## gas-phase ion-pair formation e⁻ + SbMe3 → SbMe2⁺ + CH3⁻ + e⁻
CCSD(T)//ωB97X-D3(BJ) results
remark: not checked against measurements
thermodynamic threshold energy at 0 K: 9.93 eV

## wurtzite gallium nitride, Sb on the N site, overall spin moment 2 μB when the defect charge is +2, 1 μB when it is +1
r2SCAN results
remark: the spin is unsure; such energies were too low in their lab check
vertical photoluminescence energy for electron capture at charge +2: 1.79 eV
optical ionization energy (vertical) for hole detrapping from charge +2: 0.58 eV

## polar orthorhombic (Pca21) ZrO₂ with Gd on 6.25% of the cation sites and compensating vacancies on 1.56% of the O sites, (001) film, 0% biaxial strain, Zr₃₀Gd₂O₆₃ SQS cell, homogeneous polarization switching via the tetragonal phase
HSE06 on r2SCAN+rVV10 geometries results
remark: 4f levels left out
calculated energy gap (at the transition state): 5.29 eV

## otherwise H-covered Si(110), band of the Si-H stretch of SiH bonded to three Si (2 modes per cell) at the reacting site before the step AsH3(g) → AsH2* + H* (at two bonded surface atoms (bare Si and bare Si)), 1.3 nm² cell
rev-vdW-DF2 results
remark: not checked against measurements
IR intensity per cell with the field normal to the surface: 20 km/mol

## amorphous multicomponent oxide with In, Ga and Zn cations in a mole ratio of 1:3:6, O atom (bonded to 1 Ga and 2 Zn; 3.70 Å from the defect) at an O vacancy holding two H (charge +2; as one H on metal and a hydroxyl; the missing O was bonded to 1 In, 1 Ga and 2 Zn; nearest metals Ga at 1.9 Å, Zn at 2.0 Å, Zn at 2.2 Å, In at 3.1 Å and Ga at 3.5 Å)
HSE06 on r2SCAN geometries results
remark: such values missed their lab check; a learned potential made the glass
electric quadrupole coupling constant C_Q of the O-17 nucleus: 4.29 MHz

## reaction Cu(Me-amd)* + H* → Cu* + HMe-amd* on Cu(111), HMe-amd: N,N'-dimethylacetamidine, Me-amd: N,N'-dimethylacetamidinate
optB88-vdW//rev-vdW-DF2 results
remark: the same calculation in rev-vdW-DF2 missed its lab check; the saddle is only one stage's, and another may be higher; DFT didn't follow the whole path
activation barrier from reactants adsorbed at infinite separation: 0.79 eV

## gaseous C2H5F⁺, doublet, cation of: fluoroethane
ωB97X-D3(BJ) results
Hirshfeld charge of the CH₃ group: 0.45 e
Hirshfeld charge of the CH₂ group: 0.47 e
net Hirshfeld charge on the F atom: 0.07 e
Hirshfeld spin population on the CH₃ group: 0.46
Hirshfeld spin population on the CH₂ group: 0.36
Hirshfeld spin population on the F atom: 0.18

## layered hexagonal (held flat) GaN with La on 16.7% of the cation sites, clamped to the wurtzite phase's (0001) plane at -1% biaxial strain, one quasi-random Ga40La8N48 cell
r2SCAN+rVV10 results
remark: not checked against measurements
energy relative to the wurtzite film: 467.1 meV per formula unit

## the aqueous cleavage of the Si-N bond of Si(NHSiH3)3-NH2 (a cluster model of silicon nitride) by HF with H3O⁺, 3 further explicit waters, etchant at 1 mol/L, its parts already together, associative path
ωB97M-V/SMD//B3LYP-D4 results
remark: this method missed its lab check; ωB97M-V's Si-N barriers are far below those from measured etch rates
gas-phase electronic contribution to the activation free energy at 25 °C: 32.6 kJ/mol
continuum solvation contribution to ΔG‡ at 25 °C: 28.1 kJ/mol
zero-point correction to the Gibbs free energy barrier at 25 °C: -13.4 kJ/mol
thermal enthalpy contribution to the Gibbs free energy of activation at 25 °C: 3.7 kJ/mol
entropic contribution (−TΔS‡) to the Gibbs free energy of activation at 25 °C: -10.4 kJ/mol

## atomic Si adsorbate/W(110) system
r2SCAN+rVV10//rev-vdW-DF2 results
remark: the same calculation in rev-vdW-DF2 missed its lab check
ΔE_f [SiH₄(g)/H₂(g) reference]: -1.42 eV

## F_O in amorphous In-Ga-Zn-O (In:Ga:Zn = 2:1:1), 3-fold O site, pre-defect bonds to In of 2.02/2.06/2.12 Å
r2SCAN results
remark: a learned potential made the glass; not checked against measurements; one site in one model
reaction energy E_r for occupying the vacant O site from ½F₂ (charge state going from 0 to +1, electron chemical potential at the CBM, negative if downhill): -4.33 eV
reaction energy E_r for occupying the vacant O site from ½F₂ (charge state going from +2 to +1, electron chemical potential at the CBM, negative if downhill): -4.51 eV

## hydroxylated β-Ga₂O₃(010) slab carrying 5.8 bridging and 5.8 terminal OH groups per square nanometer, band of the O-H stretch of hydrogen-bonded OH bonded to two Ga (the 3rd highest in wavenumber of 4 such; 2 modes per cell), lateral cell size 1.4 nm²
PBEsol results
remark: such values missed their lab check in r2SCAN+rVV10
intensity-weighted ⟨ν̃_harm⟩: 2926 cm^-1